Simulation summary

formula  symmetry  functional  remark  net magnetic moment [μB/atom]
BaCu2SnS4  I222  DFT (r2SCAN)  -  0.0
Nd3As4Se3  #6  r²SCAN+rVV10  4f moments left out  0.0
Ba2WRe2O12  #15  DFT (r2SCAN)  -  0.0
Hg4Ti6Ta4O25  #5  r²SCAN+U  -  0.0
Ge2P2S6  #148  r²SCAN+rVV10  -  0.0
Cu6Al19Se32  #8  DFT (r2SCAN)  the magnetic order is undecided  0.0
ScMoCo2SiAs  Pmn21  r²SCAN+rVV10  the magnetic order is undecided  0.0
ZnGeN2  P-62m  DFT (r2SCAN)  -  0.0
Lu3Pd4  R-3  r²SCAN+rVV10  -  0.0
TiPt6Sn  #166  DFT (r2SCAN)  -  0.0
ordered Ba0.5Ca0.5H2  #62  DFT (r2SCAN)  -  0.0
Ti7Hg3C6  #164  DFT (r2SCAN)  -  0.0
NaBa3GaAs2Te2  #14  r²SCAN+rVV10  -  0.0
Li2Mg2HfO5  #12  DFT (r2SCAN)  -  0.0
Cs5Ba4Nb4O16  Cmmm  r²SCAN+rVV10  -  0.0
V48Ga15BC15O  #1  DFT (r2SCAN)  -  0.0
LiAg4Cd7In4Se15I  #1  HSEsol  -  0.0
Sc3Ru2ZnN  #227  DFT (r2SCAN)  -  0.0
Ge5Se6  #12  r²SCAN+rVV10  -  0.0
CsZr4Si4Te4  Cmmm  DFT (r2SCAN)  -  0.0
Ni6PdSi  #123  DFT (r2SCAN)  -  0.4
Ra2InSb2F  P212121  r²SCAN+rVV10  -  0.0
KSc29Zr6As28Te14  #147  DFT (r2SCAN)  -  0.0
Li11AgF12  #47  DFT (r2SCAN)  -  0.0
CaRhO3  I4/m  DFT (r2SCAN)  the magnetic order is undecided  0.2
NaGaTe2  #122  DFT (r2SCAN)  -  0.0
CaMg2N2  P-3m1  DFT (r2SCAN)  -  0.0
NaGeN  Pnma  optB86b-vdW  -  0.0
Th2Mg2C3  #199  r²SCAN+rVV10  -  0.0
ErY2CuO6  #12  DFT (r2SCAN)  4f moments left out  0.0
CsRh3PtGe3  #67  DFT (r2SCAN)  -  0.0
Na3V(SO4)3  #148  DFT (r2SCAN)  the magnetic order is undecided  0.1